compound  symmetry  case  functional  remark  result
bixbyite indium oxide  -  missing In atom (VIn), charge +1, spin 1, on the In site with 6 O at a mean 2.19 Å, about C1 symmetry, nucleus: In with 6 O at 2.11 to 2.23 Å, 2.18 Å from the atom with the most spin  PBEsol on HSE06 geometries  a lower, rearranged state exists; the state is in doubt  NQCC of ¹¹⁵In 160 MHz; site spin magnetisation (Voronoi-cell integration) -0.006 electrons
InGaZnO4  P2/m  Mn on Ga's site, Ga and Zn ordered in rows, charge 0, spin 2, about Cs symmetry, nucleus: In with 6 O at 2.14 to 2.25 Å, 3.63 Å from the atom with the most spin, mean of 2 alike  r2SCAN on HSE06 geometries  the sign means little, as η is near 1  NQCC of ¹¹⁵In -153 MHz